## MnCo₅Ga₆ [#71], (001) face
r2SCAN meta-GGA results
surface energy: 1.40 J/m2

## TmV₁₇B₃₆ [#65], (023) face
r2SCAN meta-GGA results
surface energy: 2.58 J/m2

## La₁₂AuTa₃O₂₈ [#10], (011) face
r2SCAN meta-GGA results
surface energy: 0.98 J/m2

## Na₁₄Cd₃Sb₄O₂₀ [#1], (010) face
r2SCAN meta-GGA results
remark: may be polar
surface energy: 0.72 J/m2

## Ag₂CdO₄ [#227], (310) face
r2SCAN meta-GGA results
surface energy: 0.50 J/m2

## HfVP [#62], (112) face
r2SCAN meta-GGA results
surface energy: 2.26 J/m2

## (CO₂)(TeF₆) [#2], (312̄) face
r2SCAN+rVV10 results
surface energy: 0.11 J/m2

## CaScAl [I4/mmm], (001) surface
r2SCAN meta-GGA results
surface energy: 0.45 J/m2

## Nb₆Ni₁₆Ge₃As₄ [#139], (112) face, without spin polarization
r2SCAN meta-GGA results
surface energy: 1.88 J/m2

## PtMo₂N₃ [#187], (112̄2) face
r2SCAN meta-GGA results
surface energy: 2.46 J/m2

## LaMn₂Ni₃ [#65], (130) face
r2SCAN meta-GGA results
surface energy: 1.55 J/m2

## Na2Ba3Sr3Ca2B6N12 [P-1], (011) surface
r2SCAN meta-GGA results
remark: may be polar
surface energy: 1.22 J/m2

## Fe₆Ga₅ [#12], (112̄) face
r2SCAN meta-GGA results
surface energy: 1.68 J/m2

## La2Lu3YMoSb2 [Amm2], (031) surface
r2SCAN meta-GGA results
surface energy: 0.92 J/m2

## ordered Mg₀.₂₅Zn₀.₇₅Se [#121], (103) face
r2SCAN meta-GGA results
surface energy: 0.57 J/m2

## Ba₁₃In₁₄OSe₁₂ [#8], (010) face
r2SCAN+rVV10 results
surface energy: 0.28 J/m2

## CaZnF₄ [#88], (112) face
r2SCAN meta-GGA results
surface energy: 0.62 J/m2

## PaIrSi [#216], (110) face
r2SCAN meta-GGA results
remark: perhaps lowered by a distortion
surface energy: 1.35 J/m2

## Mg8Zn3GaSe12 [Cm], (311) surface
r2SCAN meta-GGA results
surface energy: 0.44 J/m2

## Tm₃Pt₃Ga₈ [#71], (123) face
r2SCAN meta-GGA results
surface energy: 1.26 J/m2

## Ti9C4O2 [P-3c1], (10-14) surface
r2SCAN meta-GGA results
surface energy: 2.12 J/m2

## wurtzite AlSb, (112̄0) face
r2SCAN meta-GGA results
surface energy: 0.58 J/m2

## CuMnS₂ [#8], (101̄) face
r2SCAN meta-GGA results
surface energy: 0.50 J/m2

## TaMnSb [#216], (331) face
r2SCAN meta-GGA results
surface energy: 1.74 J/m2